When wurtzite GaN with 16.7% Mg and 16.7% Sn on the cation sublattice (stress-free, one quasi-random Ga32Mg8Sn8N48 cell) is calculated with LDA (remark: not checked against measurements), the static permittivity perpendicular to c (at fixed strain) is 10.59 and the static permittivity along c (at fixed strain) is 11.81.
When HCOO* on dmbd-precovered Ru(0001) (1.3 dmbd/nm²) (1.59 nm² cell, dmbd: 2,3-dimethylbutadiene) is calculated with optB88-vdW//rev-vdW-DF2 (remark: the same calculation in rev-vdW-DF2 missed its lab check on clean surfaces), the formation energy (against H2O(g), CH4(g) and H2(g)) is 0.43 eV.
When Co on the Hf site in HfSiO4 (I41/amd) (charge -2, spin 3/2, about Cs symmetry, nucleus: O with 1 Si at 1.60 Å, 1 Co at 2.05 Å and 1 Hf at 2.16 Å, 2.05 Å from the atom with the most spin) is calculated with HSE06, the principal ¹⁷O hyperfine value (smallest in size) is -14.0 MHz, the principal ¹⁷O hyperfine value (middle in size) is -14.4 MHz, the principal ¹⁷O hyperfine value (largest in size) is -20.8 MHz and the core-polarization part of the isotropic ¹⁷O hyperfine coupling is 0.95 MHz.
When amorphous Ru50Ti50 with one Ti atom replaced by B (mean over sites) is calculated with RPBE on r2SCAN geometries (remark: not checked against measurements; a learned potential made the glass; only 1 site gave a value; sites were chosen for an easy hop of the host's atom), the binding energy to a neighbouring Ti vacancy (positive if they attract) is 0.60 eV and the barrier to hop into a neighbouring Ti vacancy is 0.29 eV.